DFT results

Crystal  Space group  System  Functional  Result
Zr6CN3  R3  Cl substituting for N (site 3 of 3), 1 in 12  PBE  cell parameter a 5.719 Å; lattice parameter c 15.95 Å; ⟨d⟩ from the doped site to its 6 NNs 2.490 Å; relative change in mean atomic volume 2.087 %
GaAlSb2  P3m1  (11-20) surface, 6.6 Å film  PBE0@PBE  calculated Eg^dir 2.139 eV